Calculated properties

Crystal, Space group, System, Theory, Remark, Result
m-zirconium oxide, -, "point defect Ni_Zr, net magnetization 2 μB (q = -2), 1 μB (q = -3)", HSE06 hybrid DFT, such values missed their lab check, "lattice relaxation energy in charge state -2, starting from the relaxed structure of charge state -3 1.51 eV"
single Au adatom on bare rutile TiO2(110), -, -, DFT (PBEsol), the same calculation in r2SCAN+rVV10 missed its lab check on metal adatoms; depends on the slab's thickness, adsorption energy relative to the free atom (negative = bound) -0.820 eV
wurtzite ZnO(10-10) hydroxylated to 3.0 terminal and 3.0 bridging OH plus 3.0 adsorbed H₂O per nm², -, "Si atom (in ClH2Si; bonded to 2 H and Cl, and to O of the surface) of the adsorbed product of the step O-H* + SiH2Cl2 → O-SiH2Cl* + HCl, adsorption density 0.75 nm⁻²", HSE06 ΔSCF on r2SCAN+rVV10 geometries, "its lab check passed, but had no case like this; the product may have lower forms", "E_B(Si 2p3/2) (adsorbate-free surface E_vac = 0, calibrated to one experimental line) 106.63 eV"
layer of atomically adsorbed N on θ-CuAl₂(101) terminated by both Al and Cu, -, A = 1.41 nm², rev-vdW-DF2, the surface itself rearranges; at best metastable in rev-vdW-DF2; lies above a mixture of thinner and denser layers in rev-vdW-DF2, "eΦ at an adsorbate coverage of 2.1 per nm² 4.49 eV; q_Bader per adsorbate (average, 2.1 nm⁻²) -2.37 e"
antipolar orthorhombic (Pbca) HfO2 with Mg on 3.12% of the cation sites and Nb on 6.25% of the cation sites, -, "stress-free, one quasi-random Hf29Nb2MgO64 cell", HSE06 on r2SCAN+rVV10 geometries, not checked against measurements, "HOMO energy relative to the polar Pca2_1 phase, anion-aligned -0.07 eV; conduction band edge relative to that of the polar Pca21 phase, with levels aligned at the anions -0.02 eV"
ceria (CeO2), Fm-3m, Pb on Ce's site, r2SCAN with HSE06 band edges, "spin-orbit coupling matters here, and is left out; r2SCAN misplaces the host's 4f levels; the host's gap may be too narrow; the carriers probably lie mostly on the host's atoms", trap level E_t − E_v (2+/3+) 0.62 eV; trap depth E_c − E_t (2+/3+) 3.01 eV; trap level E_t − E_v (0/2+) 0.99 eV; trap depth E_c − E_t (0/2+) 2.64 eV
adsorbed RuCl₂(CO)₃ on Ru(0001) with preadsorbed O at 7.9 atoms/nm², -, A = 1.02 nm², rev-vdW-DF2, -, shortest adsorbate-surface Ru-Ru bond length 2.62 Å; shortest C–Ru bond length between adsorbate and surface 2.21 Å; shortest Cl–Ru bond length between adsorbate and surface 2.48 Å; d_max(Ru-C) within the adsorbate 1.97 Å; d_max(C-O) within the adsorbate 1.17 Å; internal Ru-Cl bond length of the adsorbate 2.61 Å
monoclinic hafnium dioxide, -, "Si_Hf–Nb_Hf complex, charge -1, spin 1, about C1 symmetry, nucleus: Nb with 7 O at 2.10 to 2.31 Å, part of the defect and with the most spin", r2SCAN on HSE06 geometries, "transition-metal guests' couplings missed their lab check; the orbital term is left out, and may be large; in a test radical the isotropic part was over 25% off the all-electron value", anisotropic hyperfine constant b of ⁹³Nb (A∥ = a + 2b) -20.4 MHz
"clean, OH-free siloxane surface of α-quartz SiO₂(0001)", -, "reaction H2 → H* + H* (dissociative adsorption), simulation cell of area 1.44 nm²", rev-vdW-DF2//r2SCAN+rVV10, not checked against measurements; another bond may react more easily; may be largely strain, ΔE_rxn (separated reactants → product) 2.39 eV
V_Si near the SiO₂/4H-SiC(11-20) interface, -, "4H-SiC side of interface 1, depth 3.8 Å, site with 4 C neighbors", HSE06 hybrid DFT, one site in one model; this method missed its lab check, "(-1/-2) charge transition level above the VBM of 4H-SiC 2.41 eV; ε(-1/-2) relative to the conduction band minimum of 4H-SiC, measured downward 0.73 eV; -1/-2 trap level above the valence band edge of amorphous SiO₂ 4.80 eV; conduction band minimum of amorphous SiO₂ minus the (-1/-2) charge transition level 2.67 eV; (-2/-3) charge transition level above the VBM of 4H-SiC 2.88 eV; ε(-2/-3) relative to the conduction band minimum of 4H-SiC, measured downward 0.25 eV"
reaction Ta((CH3)3CN)(N(CH3)2)(NH)* + H* → Ta((CH3)3CN)(NH)* + HN(CH3)2* on N-terminated ε-TaN(10-11), -, -, optB88-vdW//rev-vdW-DF2, this method puts whole depositions too far uphill, reaction energy for separately adsorbed reactants and products 1.18 eV
(0001)-oriented α-Al₂O₃ with a bare surface, -, "band of the rock of CH3 bonded to N (the 4th highest in wavenumber of 4 such; 5 modes per cell) at the reacting site after the step SiMe2(NMe2)2 → SiMe2(NMe2)* + NMe2*, simulation cell of 1.4 nm²", r2SCAN+rVV10, "not checked against measurements; other bonds also changed, which the equation doesn't show; the product may have lower forms", IR intensity per cell from the dynamic dipole normal to the surface 2.6 km/mol
In_1 on Hf(0001), -, -, DFT (PBEsol), -, d_min(adatom–Hf) at the saddle point of the lowest-energy hopping path 2.93 Å; vertical distance above the clean surface's outermost atom at the saddle of the minimum-barrier hop 2.36 Å; size of the adatom's Hirshfeld spin moment at the activated state of the easiest hop 0.00 μB
hexagonal lanthanum(III) oxide, -, "Hᵢ–Ge_La complex, charge +1, spin 1/2, about Cs symmetry, nucleus: La with 7 O at 2.34 to 2.68 Å, 3.46 Å from the atom with the most spin, mean of 2 alike", r2SCAN on HSE06 geometries, this charge is never the stable one; the isotropic part lacks core polarization, A_iso(¹³⁹La) 17.5 MHz; anisotropic ¹³⁹La hyperfine coupling constant b (A∥ = a + 2b) 0.88 MHz
4H-SiC, P63mc, "S on C's site next to a vacancy of Si, 4H polytype, charge -2, on the Si site with 4 C at 1.88 to 1.89 Å and the C site with 4 Si at 1.88 to 1.90 Å, atom: Si with 3 C at 1.84 to 1.87 Å and 1 S at 2.19 Å, 2.2 Å from the defect", HSE06 ΔSCF on r2SCAN geometries, such values missed their lab check; the frozen core may make Si's shifts 10 to 20% too large, silicon 2p core-electron binding energy minus its value at the same site in the defect-free lattice -0.31 eV; Si 2p core-level binding energy shift relative to the average over Si sites in the perfect crystal -0.29 eV
zircon-type ZrSiO₄, -, "P_Si–F_O complex, charge +1, spin 1/2, about Cs symmetry, nucleus: Zr with 7 O at 2.11 to 2.27 Å and 1 F at 2.23 Å, 3.53 Å from the atom with the most spin", HSE06 hybrid DFT, this charge is never the stable one, e²qQ/h (⁹¹Zr) -25.3 MHz; nuclear quadrupole coupling asymmetry η 0.71; site spin magnetisation (Voronoi-cell integration) 0.013 electrons; local s-channel spin population (PAW-sphere projection) 0.003 electrons; p-orbital spin population in the atom's PAW sphere 0.001 electrons; atomic d spin population ρ_d (PAW sphere) 0.009 electrons
wurtzite Al₀.₆₇Sc₀.₃₃N co-doped with Mg (4.17% of cation sites) and Hf (4.17% of cation sites), -, "stress-free, single Al₂₈Sc₁₆Hf₂Mg₂N₄₈ special quasirandom structure, lowest-barrier path found without constraints for polarization reversal in 48 formula units", HSE06 on r2SCAN+rVV10 geometries, not checked against measurements; its saddle is one of uniform reversal, ΔE_sw (switching barrier) 44.0 meV per formula unit
Cl substituting for Cu at the metastable form of the coincidence interface of Al-terminated θ-CuAl₂(001) with Ta-terminated WC-type TaN(0001), -, "solute coverage 1 atom per 1.08 nm², 3:15 coincidence cell, 15° rotation, TaN strained 0.1% and -3.7%", DFT (PBEsol), "the same calculation in r2SCAN missed its lab check; an idealized interface, with no sites tried inside the TaN; the clean interface may be only metastable; may depend strongly on the coverage; the fracture surfaces are metastable; the conductor would break within itself first", "Rice-Wang change in work of separation per solute atom, solute on the CuAl₂ fracture surface (negative if embrittling) -3.24 eV"
In-Ga-O in the amorphous phase (In:Ga at. ratio 2:1), -, "O atom (bonded to 1 In and 2 Ga; 2.61 Å from the defect) at interstitial H (charge -1; as a hydroxyl; nearest metals Ga at 2.3 Å, Ga at 2.4 Å, In at 2.6 Å, In at 2.8 Å and Ga at 3.0 Å)", r2SCAN meta-GGA, "such values missed their lab check; a learned potential made the glass; it may ionize in a larger cell; metals trap two of the electrons, and in HSE06 such forms are almost never as stable as charge +1; includes a lasting rearrangement of the glass", nuclear quadrupole coupling constant C_Q of ¹⁷O 3.89 MHz; asymmetry parameter of the nuclear quadrupole interaction 0.53
diamond cubic Si, Fd-3m, "Sn on Si's site next to Te on Si's site, net spin 1 μB at charge +1 and 0 μB at charge 0", DD-r2SCAN, depends on the cell's size; such values missed their lab check, free-to-bound emission linewidth at 0 K (electron capture in charge state +1) 0.05 eV; emission FWHM at 0 K for hole capture in charge state 0 0.05 eV
Si vacancy near the interface of HfO₂/SiO₂ on Si₀.₅Ge₀.₅(001) pseudomorphically strained to Si, -, "7.4 Å deep in Si₀.₅Ge₀.₅, measured from interface 1 (upper (001) face of Si₀.₅Ge₀.₅ against SiO₂), 4 Si neighbours", HISS, one site in one model; shallow levels aren't counted; the defect moves or rebonds away from this site; its rebonding leaves an atom further out short of a bond, most stable defect charge state with the Fermi energy at the valence-band maximum of Si₀.₅Ge₀.₅ 1 e; q (E_F at Si₀.₅Ge₀.₅ CBM) -2 e
"C-substituted AlN (P63mc, Al-site dopant fraction 1.39%, dopant density 6.7×10²⁰ cm⁻³)", -, "dopants neutral and periodically arranged, cell fixed at undoped r2SCAN, Wyckoff site symmetry m, no SOC", LAK on r2SCAN geometries, "not checked against measurements; another form is close in energy, and other methods may prefer it", magnetic moment per impurity atom 1 μB; magnetic moment of the carbon atom 0.47 μB; magnetic moment on the ligands of C 0.00 μB
non-crystalline In₂O₃, -, "O atom (bonded to 4 In; 4.00 Å from the defect) at interstitial H (charge -1; as H on metal; nearest metals In at 1.8 Å, In at 2.0 Å, In at 3.1 Å, In at 3.2 Å and In at 3.2 Å)", HSE06 on r2SCAN geometries, such values missed their lab check; a learned potential made the glass; usually not the lowest form at this charge, nuclear quadrupole coupling constant C_Q of ¹⁷O 3.34 MHz
ZrC (zirconium(IV) carbide), Fm-3m, "Zn diffusing by the vacancy mechanism, substitutional on the C site, paired with V_C", PBEsol on r2SCAN geometries, the same calculation in r2SCAN missed its lab check, diffusion activation energy at constant vacancy concentration 3.10 eV
amorphous In-Ga-Zn oxide (In:Ga:Zn = 2:2:1), -, "O atom (neighbours Ga at 1.83 Å (which has 4 O), Ga at 1.84 Å (4 O), In at 2.27 Å (6 O)), defect-free, quenched sample 8, 1 eV broadening, energy scale calibrated to ZnO's measured peak", r2SCAN with a full core hole, not checked against measurements; a learned potential made the glass, "peak absorption cross section at the oxygen K edge (1st peak out of 4) 0.78 Mb; O K-edge absorption cross section at the 2nd of 4 peaks 0.90 Mb; O K-edge NEXAFS cross section at the 3rd of 4 maxima 0.87 Mb; O K-edge NEXAFS peak height (absolute cross section, 4th of 4 peaks) 0.43 Mb"
SiIN(C(CH₃)(NCH(CH₃)₂))(CH(CH₃)₂) on a CoSi₂(110) surface with Co and Si atoms in its terminating layer, -, -, rev-vdW-DF2, -, internal Si-I bond length of the adsorbate 2.53 Å
"initially bare NbN(100), after adsorbing 15.5 H per nm²", -, 0.78 nm² cell, r2SCAN+rVV10, "a rebuilt layer, which a real surface needn't reach", number of broken back bonds per cell 8
anatase TiO2 with 1 Y for Ti and 1 V for Ti in 16 formula units, -, "lowest arrangement found, stress-free, space group P1, the ideal anatase cell's axes a ≤ b", DFT-LDA, not checked against measurements; includes local shifts around the defects, average polar displacement of Ti along a 0.008 Å; mean polar displacement Δ_Ti along b 0.004 Å; c component of the average Ti polar displacement 0.035 Å
"MoSSe homobilayer stacked AbA AbA, atomic sequence S-Mo-Se-Se-Mo-S from the bottom", -, "at 1 GPa vertical pressure, sites listed from the bottom up, capitals for anions", DFT-LDA, not checked against measurements, generalized stacking fault energy (enthalpy) relative to AbA BcB 102.04 meV per unit cell; interlayer distance between facing atomic planes 3.645 Å
ordered Hf₀.₅Zr₀.₅O₂, Pc, "Sr_Hf–Mg_Hf complex, polar orthorhombic phase, Hf and Zr in alternate (001) planes, charge -1, spin 1/2, about C1 symmetry, nucleus: O with 1 O at 1.33 Å, 1 Mg at 2.04 Å, 1 Sr at 2.42 Å and 1 Zr at 2.50 Å, 1.33 Å from the atom with the most spin", HSE06 hybrid DFT, this charge is never the stable one, ¹⁷O principal hyperfine coupling constant (smallest in magnitude) 38.1 MHz; ¹⁷O principal hyperfine coupling constant (middle by magnitude) 40.9 MHz; oxygen-17 hyperfine interaction tensor eigenvalue farthest from zero -205 MHz; A_iso^core(¹⁷O) 67.0 MHz
reaction of NbCl₅ with CH₃SH to form Nb(CH₃S)Cl₄ and HCl in the gas phase, -, -, transition-state theory with Eckart tunneling on PBE0-D3(BJ)//ωB97X-D3(BJ), the same calculation in ωB97M-V missed its lab check on rates, log10 of the high-pressure-limit rate constant (cm³ molecule⁻¹ s⁻¹) at 100 °C -15.2; log10 of the high-pressure-limit rate constant (cm³ molecule⁻¹ s⁻¹) at 200 °C -15.0; log10 of the high-pressure-limit rate constant (cm³ molecule⁻¹ s⁻¹) at 300 °C -14.8; log10 of the high-pressure-limit rate constant (cm³ molecule⁻¹ s⁻¹) at 400 °C -14.6
bare Cu(111) surface, -, "Si atom (bonded to 3 F, and to Cu of the surface) of intact adsorbed SiF3, adsorption density 1.14 nm⁻²", r2SCAN ΔSCF on r2SCAN+rVV10 geometries, "its lab check passed, but had no case like this", "Si 2p3/2 BE (vs. E_F, one-point calibration to experiment) 101.73 eV"